First-principles data

## Co<sub>3</sub>Ge<sub>2</sub>S<sub>2</sub> in R-3m
MACE-MPA-0 (machine-learned potential) results
ΔE<sub>f</sub>: -0.26 eV per atom

## K<sub>3</sub>SiTe<sub>3</sub> in C2/m
r²SCAN results
ΔE<sub>f</sub>: -0.99 eV per atom